- tetragonal CuAuAgIn (#119), on the lattice of PdAuAgIn: HISS lowest optical phonon at the zone centre (negative if imaginary) 88.47 cm⁻¹
- NaYIn2Br6 (R3), +1.8% shear strain between [0001] and [11-20]: DFT (r2SCAN) lowest optical phonon at the zone centre (negative if imaginary) 27.91 cm⁻¹, mean electronic relative permittivity 3.708, long-wavelength refractive index (mean over directions) 1.926
- orthorhombic Ca2CuO3 (#71), +1.5% uniaxial strain along [001], other dimensions held: DFT (r2SCAN) lowest optical phonon at the zone centre (negative if imaginary) 161.8 cm⁻¹
- VMnGa (I4mm), +0.75% uniaxial strain along [001]: hybrid DFT (HSE06) lowest optical phonon at the zone centre (negative if imaginary) 194.5 cm⁻¹